Computed values

O12TeY6 (R-3), n-type conduction / HSE06 with spin–orbit coupling / peak τ-scaled power factor σS²/τ at 300 K: 3.5 ×10¹⁰ W/(m K² s) / peak τ-scaled power factor σS²/τ at 600 K: 9.1 ×10¹⁰ W/(m K² s) / peak τ-scaled power factor σS²/τ at 900 K: 14 ×10¹⁰ W/(m K² s)
Bi2CaMg2 (P-3m1), holes / HSE06 with spin–orbit coupling / (S²σ/τ)_max at T = 300 K subject to abs(S) ≥ 100 μV/K: 3.0 ×10¹⁰ W/(m K² s)
MgS4Zn3 (P-43m), holes / HSE06 with spin–orbit coupling / peak τ-scaled power factor σS²/τ at 300 K: 18 ×10¹⁰ W/(m K² s) / peak τ-scaled power factor σS²/τ at 600 K: 53 ×10¹⁰ W/(m K² s) / peak τ-scaled power factor σS²/τ at 900 K: 90 ×10¹⁰ W/(m K² s)
Zn2Ge2As3P (C2), holes / r2SCAN with spin–orbit coupling (remark: The undoped crystal's own electrons and holes change the coefficient by 10 μV/K or more up to 10¹⁸ per cm³ at 900 K, and the second set's often at heavier doping and lower temperature too. Those values hang on the gap, and on giving electrons and holes the same relaxation time. r2SCAN usually makes a gap too narrow. HSE06 gives these bands a gap of 1.30 eV) / peak τ-scaled power factor σS²/τ at 300 K: 9.5 ×10¹⁰ W/(m K² s) / peak τ-scaled power factor σS²/τ at 600 K: 33 ×10¹⁰ W/(m K² s) / peak τ-scaled power factor σS²/τ at 900 K: 63 ×10¹⁰ W/(m K² s)